First-principles data

amorphous In-Zn-O with In:Zn = 1:5, Zn atom (bonded to 4 O at 1.92 to 2.00 Å) (the higher in coupling of 2 such), defect-free, quenched sample 5
functional: DFT (r2SCAN)
remark: such values missed their lab check; a learned potential made the glass
⁶⁷Zn quadrupole coupling C_Q (eQV_zz/h): 12.3 MHz
EFG asymmetry parameter η: 0.69

oxidation by aqueous ClO⁻ of the Si-Si bond at a (100)-like SiHF-Si edge site of the H-terminated Si10 cage model of silicon, 3 further explicit waters, etchant at 1 mol/L, multistep oxidation
functional: r2SCAN-D4/SMD//B3LYP-D4
remark: this method missed its lab check; only the oxidant's O transfer was searched, and its Cl transfer may be much faster
ΔG‡(25 °C, largest rise from reactants or any earlier minimum): 39.9 kJ mol⁻¹
per-bond log10 TST rate (rate in s⁻¹) for 1 M etchant at T = 25 °C: 5.8

barium zirconate (Pm-3m, no. 221), cubic perovskite structure, in tension along [100], other stresses relaxed
functional: DFT (r2SCAN)
remark: past the first instability in r2SCAN
volumetric strain at a tensile strain of 20%: 12.9 %
volumetric strain at a tensile strain of 22.5%: 14.7 %
volumetric strain at a tensile strain of 25%: 16.5 %
volumetric strain at a tensile strain of 27.5%: 18.3 %

metal-insulator-metal stack (monoclinic HfO2(001), Ti3AlC(001) electrodes), Hf atom (bonded to 4 O at 1.96 to 2.34 Å, 1 Al at 3.05 Å and 1 La at 3.33 Å; bonded to the added La; 2.8 Å into the monoclinic HfO2(001) from the electrode's outer plane) at La on Ti's site (0.5 Å outside the electrode's outer plane) in a stack
functional: DFT (r2SCAN)
remark: one small model of the interface; atoms move off their sites; the stack's own moments are left out
Hf Bader charge (ground state): 1.97 e
number of extra electrons on the core-ionised atom in bands within approximately 1 eV of the Fermi level: 0.87